DFT results

Calculations on the (100) surface of YIr2GaSi (P4/nmm, no. 129) (10.2-Å-thick slab) with OFR2 (remark: doubtful: it includes the strain energy of another functional's geometry) yield a specific surface energy of 1.81 J/m^2.